Computed values

Compound	Symmetry	Case	Functional	Remark	Isotropic hyperfine coupling constant of ¹⁷⁷Hf [MHz]	¹⁷⁷Hf anisotropic hyperfine parameter b (A∥ = a + 2b) [MHz]
monoclinic hafnium oxide	No. 14	F_O, charge 0, spin 1/2, on the O site with 3 Hf at a mean 2.08 Å, about C1 symmetry, nucleus: Hf with 7 O at 2.04 to 2.26 Å, 5.66 Å from the atom with the most spin	hybrid DFT (HSE06)	hardly checked against measurements for such a metal; the orbital term is left out, and may be large; the isotropic part lacks core polarization	17.5	-0.43